[LDA] TaAu in Pm-3m, 1 + 1 superlattice: energy of formation = 0.16 eV per atom
[r2SCAN+rVV10] tetragonal NaAlVO4 in No. 82 (remark: doubtful: it includes the strain energy of another functional's geometry): energy of formation = -2.71 eV per atom
[LDA] monoclinic Zn2Sn2Se3Te in No. 8: energy of formation = -0.35 eV per atom
[HSE06] cubic MgAuPdZn in No. 216 (remark: doubtful: it includes the strain energy of another functional's geometry): energy of formation = -0.62 eV per atom
[r2SCAN] tetragonal YTi2Al4 in No. 139: energy of formation = -0.48 eV per atom
[r2SCAN] trigonal LaAgCdP2 in No. 156: energy of formation = -0.84 eV per atom
[SevenNet-0 (machine-learned potential)] tetragonal ScTi2PtN in No. 140: energy of formation = -1.24 eV per atom
[rSCAN] cubic InSbO4 in No. 216: energy of formation = -1.29 eV per atom
[r2SCAN] orthorhombic BaSrLi4 in No. 71: energy of formation = 0.04 eV per atom
[r2SCAN] monoclinic La3BiO3 in No. 12: energy of formation = -3.03 eV per atom
[optB86b-vdW] AlBiS2 in P2/c (remark: doubtful: it includes the strain energy of another functional's geometry): energy of formation = -0.92 eV per atom
[HSE06] Cu2Al3 in P-3m1: energy of formation = -0.17 eV per atom
[SCAN] orthorhombic Ba2ScAsS3O3 in No. 42 (remark: doubtful: it includes the strain energy of another functional's geometry): energy of formation = -2.00 eV per atom
[optB86b-vdW] orthorhombic Cu2HgGeSe2Te2 in No. 42 (remark: doubtful: it includes the strain energy of another functional's geometry): energy of formation = -0.12 eV per atom
[r2SCAN] orthorhombic Mg3ScS4 in No. 65: energy of formation = -1.73 eV per atom
[HSE06] tetragonal YbLu3Co8 in No. 115 (remark: doubtful: it includes the strain energy of another functional's geometry): energy of formation = -0.04 eV per atom